monoclinic FeHMnO₄ (P2₁)
functional: r2SCAN+U
density: 4.80 g/cm³

orthorhombic NaO₈Ta₃ (Ibam)
functional: DFT (r2SCAN)
density: 8.70 g/cm³
energy above competing phases: 8 meV/atom
cohesive energy: 6.99 eV/atom

tetragonal Al₂Fe₅Ta (I4₁md)
functional: DFT (r2SCAN)
density: 8.34 g/cm³
energy above competing phases: 92 meV/atom
cohesive energy: 4.95 eV/atom
states at Fermi level: 0.51 per eV per atom

hexagonal AcF₄K (P6̄)
functional: DFT (r2SCAN)
density: 5.68 g/cm³
energy above competing phases: -22 meV/atom
cohesive energy: 5.36 eV/atom

tetragonal Ac₂MgO₄ (I4/mmm)
functional: DFT (r2SCAN)
density: 8.76 g/cm³
energy above competing phases: 7 meV/atom
cohesive energy: 6.29 eV/atom

Tl2SiTeO6 (P-31c)
functional: r2SCAN+rVV10
density: 6.91 g/cm³
cohesive energy: 4.54 eV/atom

tetragonal Ba₃CrO₅ (I4/mcm)
functional: DFT (r2SCAN)
density: 5.81 g/cm³
energy above competing phases: -8 meV/atom
cohesive energy: 5.43 eV/atom

monoclinic B₃Ca₂H₁₃ (Cm)
functional: DFT (r2SCAN)
density: 1.27 g/cm³
energy above competing phases: 28 meV/atom
cohesive energy: 3.35 eV/atom